formula; space group; system; method; remark; result; experiment
orthorhombic Au3Cu(100) surface; No. 59; 11.6-Å-thick slab; r²SCAN+SOC; doubtful; density of states within about 0.2 eV of the Fermi level 0.306 states/eV per atom; -
rhombohedral MgSc2Pd4Sn; No. 166; neutral Sn vacancy, calculated in a cell of 32 atoms; r²SCAN+SOC; -; density of states within about 0.4 eV of the Fermi level 0.491 states/eV per atom; -
ε-Fe5Al8; -; Au on the Al site (12-fold site), 1 of 16 replaced; HSE12; -; "density of states within about 0.4 eV of the Fermi level 0.230 states/eV per atom; spin polarisation near the Fermi level 9.05 %; largest spin moment on one atom 2.834 μB"; -
monoclinic MnTa2S6; No. 12; two-dimensional structure, 1 layer thick; SOGGA; -; "density of states within about 0.2 eV of the Fermi level 0.327 states/eV per atom; spin polarisation near the Fermi level -58.81 %; largest spin moment on one atom 1.582 μB"; -
monoclinic LiZnCl3; No. 12; two-dimensional structure, N = 2 layers; r²SCAN+D3(BJ); -; electron affinity 2.94 eV; -
tetragonal Mo2VO6; No. 136; -; r²SCAN; -; net moment 0.24 μB per atom; -
RbLi2AcBi2; P-3m1; -; r²SCAN; -; hole mass (harmonic mean over directions) 0.236 m_e; -
hexagonal LaGaAl; No. 194; In on the Al site, 1 of 8 replaced; PET-MAD-S 1.6 (machine-learned potential); -; substitution energy -0.06 eV; -
monoclinic Au5In(110) surface; No. 10; 5.7-Å-thick slab; HSE06; doubtful: the cells may differ in a second way, such as a distortion that only some of them made, so their differences needn't come from the stated change; density of states within about 0.2 eV of the Fermi level 0.235 states/eV per atom; -
rhombohedral copper; No. 166; -; HSE06; -; calculated band gap 0.00 eV; Cu (phase not stated): band gap = 0 eV (a metal, no gap)
trigonal Ta2Mo2CN; No. 164; -; r²SCAN; -; density of states within about 0.4 eV of the Fermi level 0.542 states/eV per atom; -
L12 CrPt3; No. 221; Ge on the Pt site, 8.33% Ge substitution; PBEsol+DMFT; -; "largest lasting moment of a d shell in the paramagnet 3.456 μB; largest instantaneous moment of a d shell 3.712 μB"; -
double perovskite In2MnNiO6(010) surface; -; 5.3-Å-thick slab; vdW-DF2; -; ionization potential 5.99 eV; -
VMo4Si3; I4/mcm; (101) surface, 4.3 Å film; r²SCAN; -; surface energy 2.38 J/m²; -
Hf4ZrS4Se6; Cm; -; r²SCAN+D3(BJ); -; calculated smallest direct gap 0.987 eV; -
Ca2Ir4ZnGa3; P-4m2; -; HISS; -; bulk modulus 127 GPa; -
orthorhombic titanium monosilicide; No. 65; Zr on the Ti site, 1 of 16 replaced; r²SCAN; -; "lattice constant a 3.655 Å; lattice constant b 4.221 Å; lattice constant c 3.805 Å; mean distance from the doped site to its 12 nearest neighbours 2.837 Å; change in volume per atom 1.743 %"; -
cubic V2MoMn; No. 225; Ti on the vanadium site, 25% Ti substitution; r²SCAN; -; density of states within about 0.4 eV of the Fermi level 0.793 states/eV per atom; -
orthorhombic BaSrSn2O4; No. 25; -; LDA; -; volume 21.0 Å³ per atom; -
rhombohedral SrBiO3(11-20) surface; No. 148; 9.1-Å-thick slab; HSE06; -; "mean distance to the nearest neighbour 2.145 Å; distance between the film's outermost nuclei 7.863 Å; shortest distance between two atoms 2.004 Å"; -
tetragonal Cs2AuBr7; No. 139; neutral Br self-interstitial, calculated in a cell of 30 atoms; r²SCAN+rVV10; -; calculated gap between filled and empty levels 0.000 eV; -
tetragonal Nb2TiMoC4(100) surface; No. 119; 4.4-Å-thick slab; HISS; doubtful; density of states within about 0.2 eV of the Fermi level 0.233 states/eV per atom; -
tetragonal Mg6GaSn; No. 123; neutral antisite Ga on the Mg sublattice (next to 8 Mg and 4 Sn), 32-atom supercell, referenced to the pure elements; r²SCAN+D3(BJ); -; defect formation energy 0.25 eV; -
Cu4SnGeTe6; Cm; -; HSE06; -; density of states within about 0.4 eV of the Fermi level 0.075 states/eV per atom; -
rhombohedral Y2TeS(11-20) surface; No. 160; 9.9-Å-thick slab; r²SCAN; -; work function 3.21 eV; -
tetragonal Sc3CoIn2; No. 123; neutral Co self-interstitial, calculated in a cell of 24 atoms; r²SCAN; -; largest shift of a host atom 0.351 Å; -
tetragonal Mg2TeSe; No. 123; -; HSE06; -; "median energy of the optical transitions 5.816 eV; energy of mixing from MgSe and MgTe in the Fm-3m structure 57.27 meV/atom"; -
CaRuPtSi2; I-4m2; Al substituting for Si, 1 in 10; r²SCAN; -; density of states within about 0.4 eV of the Fermi level 0.338 states/eV per atom; -
Y2Pd5PtSi; Cm; -; PET-MAD-S 1.6 (machine-learned potential); doubtful: the cell and its end members may not have kept one structure; energy of mixing from Y2Pt6Si and Y2Pd6Si in the R-3m structure -9.812 meV/atom; -
trigonal RuRh3Co2(11-20) surface; No. 156; 6.6-Å-thick slab; PBEsol; -; calculated band gap 0.00 eV; -
SrMnZrN3; -; (110) film, about 9 Å thick (on the ordered crystal's own axes), with Ba for the outermost Sr; HSE06; -; net moment 0.28 μB per atom; -
MnV4PtC2; Immm; -; r²SCAN; -; energy of formation -0.49 eV per atom; -